Calculated properties

Q: What does r2SCAN give for an O atom (bonded to 1 In, 1 Ga and 1 Zn; 3.02 Å from the defect) at interstitial H (charge -1; as H on metal; nearest metals In at 1.8 Å, In at 2.2 Å, Zn at 2.4 Å, Ga at 3.1 Å and Ga at 3.3 Å) in InGaZnO4 with an amorphous structure (remark: not checked against measurements; a learned potential made the glass; usually not the lowest form at this charge; includes a lasting rearrangement of the glass; without the cell's charged background, about 0.2 eV higher per unit of positive charge; with the core hole its sign may differ)?
A: The initial-state O 1s binding-energy shift (relative to its element's mean in the defect-free film) is -0.17 eV and the initial-state O 1s binding-energy shift (relative to the same atom without the defect) is -0.16 eV.

Task: estimate the r2SCAN result for an O atom (bonded to 3 Ga; 2.78 Å from the defect) at interstitial H (charge -1; as a hydroxyl; nearest metals Ga at 2.4 Å, Ga at 2.5 Å, Ga at 2.5 Å, Ga at 2.7 Å and Ga at 2.9 Å) in a-GaZnO (Ga:Zn = 5:1) (remark: not checked against measurements; a learned potential made the glass; metals trap two of the electrons; includes a lasting rearrangement of the glass; without the cell's charged background, about 0.2 eV higher per unit of positive charge; with the core hole its sign may differ).
Answer: initial-state O 1s binding-energy shift (relative to its element's mean in the defect-free film) 0.83 eV and initial-state O 1s binding-energy shift (relative to the same atom without the defect) 0.11 eV

Q: What does r2SCAN give for an O atom (bonded to 3 Ga; 2.80 Å from the defect) at an O vacancy (charge 0; the missing O was bonded to 1 In and 2 Ga; nearest metals Ga at 1.4 Å, In at 2.0 Å, Ga at 2.7 Å, Ga at 2.9 Å and Ga at 3.3 Å) in amorphous In-Ga oxide (In:Ga = 1:5) (remark: not checked against measurements; a learned potential made the glass; with the core hole its sign may differ)?
A: The initial-state O 1s binding-energy shift (relative to its element's mean in the defect-free film) is 0.75 eV and the initial-state O 1s binding-energy shift (relative to the same atom without the defect) is 0.08 eV.

Task: estimate the r2SCAN result for an O atom (bonded to 1 In, 1 Ga and 1 Zn; 3.20 Å from the defect) at an O vacancy (charge +2; the missing O was bonded to 1 Ga and 3 Zn; nearest metals Zn at 2.4 Å, Zn at 2.5 Å, Zn at 2.6 Å, Ga at 2.7 Å and In at 3.1 Å) in amorphous In-Ga-Zn-O (In:Ga:Zn = 3:2:1) (remark: not checked against measurements; a learned potential made the glass; without the cell's charged background, about 0.2 eV higher per unit of positive charge; with the core hole its sign may differ).
Answer: initial-state O 1s binding-energy shift (relative to its element's mean in the defect-free film) 0.00 eV and initial-state O 1s binding-energy shift (relative to the same atom without the defect) 0.32 eV

Q: What does r2SCAN give for an O atom (bonded to 2 In and 2 Ga; 3.76 Å from the defect) at an O vacancy (charge +2; the missing O was bonded to 2 In and 1 Ga; nearest metals Ga at 2.0 Å, In at 2.2 Å, In at 2.6 Å, In at 3.0 Å and Ga at 3.4 Å) in a-InGaO (In:Ga = 2:1) (remark: not checked against measurements; a learned potential made the glass; without the cell's charged background, about 0.2 eV higher per unit of positive charge; with the core hole its sign may differ)?
A: The initial-state O 1s binding-energy shift (relative to its element's mean in the defect-free film) is 0.10 eV and the initial-state O 1s binding-energy shift (relative to the same atom without the defect) is 0.08 eV.

Task: estimate the r2SCAN result for an O atom (bonded to 3 In; 3.77 Å from the defect) at an O vacancy (charge 0; the missing O was bonded to 3 In and 1 Zn; nearest metals Zn at 1.8 Å, In at 1.8 Å, In at 2.5 Å, In at 2.7 Å and Zn at 3.8 Å) in a-InZnO (In:Zn = 2:1) (remark: not checked against measurements; a learned potential made the glass; with the core hole its sign may differ).
Answer: initial-state O 1s binding-energy shift (relative to its element's mean in the defect-free film) -0.35 eV and initial-state O 1s binding-energy shift (relative to the same atom without the defect) -0.10 eV

Q: What does r2SCAN give for an O atom (bonded to 1 In and 3 Ga; 2.92 Å from the defect) at an O vacancy (charge 0; the missing O was bonded to 1 In, 1 Ga and 2 Zn; nearest metals Ga at 1.3 Å, Zn at 1.8 Å, Zn at 1.9 Å, In at 2.4 Å and In at 3.3 Å) in amorphous In-Ga-Zn-O (In:Ga:Zn = 2:3:1) (remark: not checked against measurements; a learned potential made the glass; with the core hole its sign may differ)?
A: The initial-state O 1s binding-energy shift (relative to its element's mean in the defect-free film) is 0.49 eV and the initial-state O 1s binding-energy shift (relative to the same atom without the defect) is -0.02 eV.

Task: estimate the r2SCAN result for an O atom (neighbours Ga at 1.89 Å (which has 4 O), Ga at 1.92 Å (4 O), Ga at 1.94 Å (4 O); 2.19 Å from the defect) at an O vacancy (charge +2; the missing O was bonded to 3 Ga; nearest metals Ga at 1.7 Å, Ga at 1.9 Å, Ga at 2.5 Å, Ga at 3.3 Å and Zn at 3.3 Å) in amorphous Ga-Zn oxide (Ga:Zn = 2:1) (remark: not checked against measurements; a learned potential made the glass; includes a lasting rearrangement of the glass; without the cell's charged background, about 0.2 eV higher per unit of positive charge; with the core hole its sign may differ).
Answer: initial-state O 1s binding-energy shift (relative to its element's mean in the defect-free film) 0.81 eV and initial-state O 1s binding-energy shift (relative to the same atom without the defect) 1.18 eV

Q: What does r2SCAN give for an O atom (bonded to 1 In and 2 Ga; 2.70 Å from the defect) at an O vacancy holding two H (charge +2; as one H on metal and a hydroxyl; the missing O was bonded to 3 Ga and 1 Zn; nearest metals Ga at 1.8 Å, Ga at 2.0 Å, Ga at 2.4 Å, Zn at 2.7 Å and Ga at 3.5 Å) in amorphous In-Ga-Zn-O (In:Ga:Zn = 1:4:1) (remark: not checked against measurements; a learned potential made the glass; without the cell's charged background, about 0.2 eV higher per unit of positive charge; with the core hole its sign may differ)?
A: The initial-state O 1s binding-energy shift (relative to its element's mean in the defect-free film) is 0.17 eV and the initial-state O 1s binding-energy shift (relative to the same atom without the defect) is 0.28 eV.

Task: estimate the r2SCAN result for an O atom (bonded to 4 In; 2.76 Å from the defect) at an O vacancy holding two H (charge 0; as two H on metals; the missing O was bonded to 4 In; nearest metals In at 2.0 Å, In at 2.2 Å, In at 2.3 Å, In at 2.4 Å and In at 3.3 Å) in In2O3 with an amorphous structure (remark: not checked against measurements; a learned potential made the glass; with the core hole its sign may differ).
Answer: initial-state O 1s binding-energy shift (relative to its element's mean in the defect-free film) -0.07 eV and initial-state O 1s binding-energy shift (relative to the same atom without the defect) 0.07 eV